Computed values

r²SCAN run on Y5SnSe4 [I4/m], (100) surface, 4.6 Å film finished: nearest-neighbor distance averaged over all atoms = 2.794 Å, film thickness measured between the outermost atomic centers = 4.197 Å, minimum atomic pair distance r_min = 2.700 Å
HSE06 run on C14 Co2Ta [P6_3/mmc, No. 194], Mn_Ta, 1-in-12 replacement (remark: doubtful) finished: ΔE_sub = -0.62 eV
r²SCAN run on triclinic Bi2Rh, neutral V_Rh (site 2 of 2), supercell of 24 atoms finished: average outward relaxation of the first-neighbor shell around the defect = -0.011 Å, maximum atomic displacement in the host lattice = 0.217 Å
GGA-PBEsol run on trigonal intermetallic InAuNiSn [P3m1, No. 156], neutral V_Sn (site 3 of 3), supercell of 36 atoms finished: density of states within about 0.4 eV of the Fermi energy = 0.474 states/eV per atom
PET-OMat-S (machine-learned potential) run on trigonal W4Cr3CN6 [P3m1, No. 156] finished: E_f = -0.35 eV atom⁻¹
r²SCAN run on trigonal intermetallic Ni2AgAl3 [P3m1, No. 156], (11-20)-oriented surface, 8.3 Å thick layer finished: density of states within about 0.2 eV of the Fermi energy = 0.614 states/eV per atom
r²SCAN run on monoclinic Al3InGa2Te6 (aluminum indium gallium telluride) [Cm, No. 8] finished: average volume per atom = 26.3 Å3/atom
SevenNet-0 (machine-learned potential) run on tetragonal intermetallic Ni2Pd3AuZn6 [I4mm, No. 107] (remark: doubtful: it relaxed to a cell whose proportions differ from the given one's by over 8%) finished: E_f = -0.41 eV atom⁻¹
r²SCAN run on monoclinic Al5P3As2 [Cm, No. 8], (010)-oriented surface, 3.9 Å thick layer finished: calculated E_g (direct) = 2.633 eV
HSE06+SOC run on orthorhombic Na3AlAs2 (sodium aluminum arsenide) [Ibam, No. 72], neutral V_As, supercell of 48 atoms finished: calculated highest occupied to lowest unoccupied eigenvalue gap = 0.708 eV, net μ_spin per cell = 1 μ_B, highest spin magnetic moment among all atomic sites = 0.037 μ_B
r2SCAN+D3(BJ) run on monoclinic Sb4S2SeTe3 [Cm, No. 8] finished: average volume per atom = 29.0 Å3/atom
r²SCAN run on gamma2-Al8Mn5 [R3m, No. 160], Ta_Mn (next to 7 Al and 5 Mn), 1-in-10 replacement finished: ΔE_sub = 0.19 eV
WC run on L12 FeNi3 [Pm-3m, No. 221], Ru_Ni, 1-in-24 replacement finished: density of states within about 0.4 eV of the Fermi energy = 0.936 states/eV per atom, spin polarisation near the Fermi level = -46.00 %, net μ_spin per cell = 36.9 μ_B, highest spin magnetic moment among all atomic sites = 2.828 μ_B
GGA-PBEsol run on MgHf2Ni2, (100) film, about 7 Å thick (on the ordered crystal's own axes), with Ti for the outermost Hf finished: density of states within about 0.2 eV of the Fermi energy = 1.002 states/eV per atom, spin polarisation near the Fermi level = 5.84 %, highest spin magnetic moment among all atomic sites = 0.128 μ_B
SOGGA run on rhombohedral Cd5Se3Te2 [R3m, No. 160], (010)-oriented surface, 8.8 Å thick layer finished: electron affinity χ = 4.14 eV
r2SCAN+rVV10 run on rhombohedral YLuO3 (yttrium lutetium oxide) [R3c, No. 161], neutral V_Lu, supercell of 30 atoms finished: net μ_spin per cell = 3 μ_B, highest spin magnetic moment among all atomic sites = 0.708 μ_B
r2SCAN+rVV10 run on trigonal CsYMnBr6 (cesium yttrium manganese bromide) [P312, No. 149], (11-20)-oriented surface, 3.5 Å thick layer finished: specific surface energy = 0.21 J m⁻²
HSE06 run on KNbO3 [Amm2], Se substituting for Nb, 1 in 6 (remark: doubtful: a hybrid seldom loses a moment, so this one has probably kept a false state from its start) finished: calculated max. energy gap near E_F = 2.840 eV, calculated highest occupied to lowest unoccupied eigenvalue gap = 0.000 eV, net μ_spin per cell = 0.000 μ_B, highest spin magnetic moment among all atomic sites = 0.000 μ_B
rev-vdW-DF2 run on hexagonal V2GaC (vanadium gallium carbide) [P6_3/mmc, No. 194], (10-10)-oriented surface, 7.5 Å thick layer finished: density of states within about 0.2 eV of the Fermi energy = 0.856 states/eV per atom
PET-OMAD-S (machine-learned potential) run on MgCu9In2 [C2/m], neutral Cu vacancy (site 2 of 3), 36-atom cell, from the pure elements finished: E_f = 0.99 eV
r²SCAN run on orthorhombic intermetallic YNiGa2 [Cmcm, No. 63], (001)-oriented surface, 9.9 Å thick layer finished: specific surface energy = 1.61 J m⁻²
r2SCAN+D3(BJ)-ATM run on GaAl2P3 [P31m], (10-10) surface, 17.3 Å film finished: electron affinity χ = 3.78 eV
GGA-PBEsol run on Pb4SnS2Se3 [Cm] (remark: doubtful: it relaxed to a cell whose proportions differ from the given one's by over 8%) finished: bulk elastic modulus = 56 GPa
GGA-PBEsol run on Ti3Co2Au3 [P-62m], (10-10) surface, 5.9 Å film finished: density of states within about 0.2 eV of the Fermi energy = 1.090 states/eV per atom